Simulation summary

Ca3BN3 (P4/mmm) was studied in r2SCAN0, where its calculated VBM–CBM gap equals 2.3 eV.
tungstenite (WS$_2$) (P6$_3$/mmc) was studied in evGW@r2SCAN, where its calculated VBM–CBM gap equals 1.6 eV. When WS2 (P63/mmc) is measured, the band gap is 1.4 eV (bulk, indirect).
ordered Cd$_{0.4}$Hg$_{0.6}$Te (R3m) was studied in SG4, where its calculated VBM–CBM gap equals 0.0 eV.
NaLiCdO$_2$ (P3m1) was studied in r2SCANh, where its calculated VBM–CBM gap equals 2.3 eV.
Within AM05, TaRhAgCu (F$\bar{4}$3m) is found to have a calculated VBM–CBM gap of 0.0 eV.
Within DFT-PBEsol, Cd4SSe3 (P-43m) is found to have a calculated VBM–CBM gap of 0.6 eV.
ordered Zr$_{0.5}$Ti$_{0.5}$As (R$\bar{3}$m) was studied in DFT-r2SCAN, where its calculated VBM–CBM gap equals 0.0 eV.
Within r2SCANh, SiBr$_3$ (R$\bar{3}$) (at 4 GPa) is found to have a calculated VBM–CBM gap of 5.1 eV.
In$_3$Al$_2$GaSb$_6$ (P31m) (+1.5% biaxial strain in the (0001) plane) was studied in DFT (LDA), where its calculated VBM–CBM gap equals 0.0 eV.
Within DFT-HSE06, Bi2O2Se (I4/mmm) (+0.5% uniaxial strain along [001]) is found to have a calculated VBM–CBM gap of 1.2 eV.
La$_4$S$_2$TeSeH$_4$ (C2/m) (+1.5% biaxial strain in the (010) plane, other dimensions held) was studied in DFT-PBEsol, where its calculated VBM–CBM gap equals 1.7 eV.
Within DFT-r2SCAN, Li$_2$PbGeTe$_3$Se (Cm) is found to have a calculated VBM–CBM gap of 1.1 eV.
Nb$_3$V$_2$Zn (Cmmm) was studied in DFT-HSE06 (remark: doubtful: it relaxed to a cell whose proportions differ from the given one's by over 8%), where its calculated VBM–CBM gap equals 0.0 eV.
Within DFT-r2SCAN, MgTaCo2 (P4/mmm) (+1.6% biaxial strain in the (001) plane, other dimensions held) is found to have a calculated VBM–CBM gap of 0.0 eV.
ordered WSe$_{1.25}$Te$_{0.75}$ (P3m1) (+1% uniaxial strain along [1-100]) was studied in DFT-HSE06, where its calculated VBM–CBM gap equals 0.8 eV.
Within DFT-PBEsol, Li$_2$MgGeTe$_4$ (I$\bar{4}$) (-1% biaxial strain in the (001) plane) is found to have a calculated VBM–CBM gap of 1.1 eV.
Within DFT-HSE06, Cs2NaYCl6 (Fm-3m) is found to have a calculated VBM–CBM gap of 6.6 eV.
GaBiTeSe (Cm) was studied in DFT (LDA) (remark: doubtful: the gap is so narrow that the bands may be crossed or inverted), where its calculated VBM–CBM gap equals 0.0 eV.
ordered Rb$_{0.5}$Li$_{0.5}$GaS$_2$ (I$\bar{4}$) was studied in DD-RSH-CAM, where its calculated VBM–CBM gap equals 4.3 eV.
Within DFT-r2SCAN, TaNbCrRu (P4mm) is found to have a calculated VBM–CBM gap of 0.0 eV.
Within HSE12s, SrCd$_2$O$_3$ (Cmmm) is found to have a calculated VBM–CBM gap of 1.0 eV.
NiAuBi3 (P21/m) (+2.25% shear strain between [010] and [001]) was studied in DFT-HSE06, where its calculated VBM–CBM gap equals 0.0 eV.
La$_4$Co$_2$Zn$_2$BC (I4/mmm) was studied in DFT-PBEsol, where its calculated VBM–CBM gap equals 0.0 eV.
ScAlN2 (R3m) (+2% biaxial strain in the (0001) plane) was studied in DD-RSH-CAM, where its calculated VBM–CBM gap equals 4.6 eV.
Within PBEsol+DMFT, NiPtBr6 (R-3) (remark: not the ground state) is found to have a calculated VBM–CBM gap of 1.4 eV.
Within DD-r2SCANH, HgTe (P3$_2$21) (-1% biaxial strain in the (11-20) plane) is found to have a calculated VBM–CBM gap of 1.2 eV. In the lab, unstrained HgTe (phase not stated) shows a band gap of 0.0 eV (zero-gap material).
NbPd6Sn (P4/mmm) was studied in optB88-vdW, where its calculated VBM–CBM gap equals 0.0 eV.
Within DFT-HSE06, ordered In$_{0.25}$Ga$_{0.75}$As$_{0.75}$P$_{0.25}$ (Pm) is found to have a calculated VBM–CBM gap of 1.2 eV.
Within DFT-r2SCAN, ordered Mg$_{0.5}$Cd$_{0.5}$ZnZr (Imma) is found to have a calculated VBM–CBM gap of 0.0 eV.
ordered Si$_{0.5}$Sn$_{0.5}$O$_2$ (P2$_1$/c) was studied in DFT (LDA), where its calculated VBM–CBM gap equals 2.1 eV.
BaRu$_2$P$_2$ (Fmmm) was studied in DFT-HSE06, where its calculated VBM–CBM gap equals 0.0 eV.
La$_3$SnO$_2$ (Fmmm) was studied in DFT-r2SCAN, where its calculated VBM–CBM gap equals 0.0 eV.